Calculated properties

Task: estimate the r²SCAN+rVV10 result for BaEuZnTe3 in Cmcm.
Answer: magnetisation 0.40 T and spin polarisation at Fermi level 87 %

Task: estimate the DFT (r2SCAN) result for C14 W2Co3Si.
Answer: magnetisation 0.13 T and spin polarisation at Fermi level -18 %

Q: What does DFT (r2SCAN) give for Sc2Mn3Ir in C2/m?
A: The magnetisation is 0.28 T and the spin polarisation at Fermi level is 0.0 %.

Q: What does r²SCAN+rVV10 give for CsAm2Cl8 in C2/m?
A: The magnetisation is 0.44 T and the spin polarisation at Fermi level is 100 %.